Simulation summary

When MnFe₃S₄ (space group P-42m) (lattice parameters set to MnFe₃Se₄ values) is calculated with r2SCAN, the largest on-site spin moment is 3.704 μB.
When A15 Cr3Pt (space group Pm-3n) is calculated with r2SCAN, the theoretical E_gap is 0.00 eV.
We ran r2SCAN on Zr2W3TiC6 (space group P4mm) and found that its cell volume per atom is 11.2 A^3/atom.
When Mg₄La₄BiAs₃O₂ (space group Amm2) is calculated with PBEsol, the bulk modulus B0 is 79 GPa.